## AlMg2BiO6 (R3), compare: mixture
BEEF-vdW results
formation energy in BEEF-vdW: -2.119 eV per atom
spread of the formation energy over BEEF-vdW's ensemble: 0.292 eV per atom
spread of the energy above the mixture of its competing phases: 12 meV per atom
share of the ensemble in which it lies below the mixture of its competing phases: 0.0 %

## CuK2Sb (Cmcm), compare: mixture
BEEF-vdW results
formation energy in BEEF-vdW: -0.367 eV per atom
spread of the formation energy over BEEF-vdW's ensemble: 0.112 eV per atom
spread of the energy above the mixture of its competing phases: 42 meV per atom
share of the ensemble in which it lies below the mixture of its competing phases: 73 %

## BePdF6 (C2), compare: mixture
BEEF-vdW results
formation energy in BEEF-vdW: -1.985 eV per atom
spread of the formation energy over BEEF-vdW's ensemble: 0.194 eV per atom
spread of the energy above the mixture of its competing phases: 12 meV per atom
share of the ensemble in which it lies below the mixture of its competing phases: 0.0 %

## defect chalcopyrite cadmium indium telluride, compare: elements
BEEF-vdW results
formation energy in BEEF-vdW: -0.384 eV per atom
spread of the formation energy over BEEF-vdW's ensemble: 0.068 eV per atom

## Sn2Al2Ba3 (Immm), compare: elements
BEEF-vdW results
formation energy in BEEF-vdW: -0.521 eV per atom
spread of the formation energy over BEEF-vdW's ensemble: 0.141 eV per atom

## Sc2Pt2In (P4/mbm), compare: elements
BEEF-vdW results
formation energy in BEEF-vdW: -1.019 eV per atom
spread of the formation energy over BEEF-vdW's ensemble: 0.126 eV per atom

## Zr5S9Cl2 (C2/m), compare: mixture
BEEF-vdW results
formation energy in BEEF-vdW: -1.601 eV per atom
spread of the formation energy over BEEF-vdW's ensemble: 0.131 eV per atom
spread of the energy above the mixture of its competing phases: 4 meV per atom
share of the ensemble in which it lies below the mixture of its competing phases: 0.0 %

## Hf3Ta2Ge3C (P63/mcm), compare: mixture
BEEF-vdW results
formation energy in BEEF-vdW: -0.683 eV per atom
spread of the formation energy over BEEF-vdW's ensemble: 0.144 eV per atom
spread of the energy above the mixture of its competing phases: 19 meV per atom
share of the ensemble in which it lies below the mixture of its competing phases: 100 %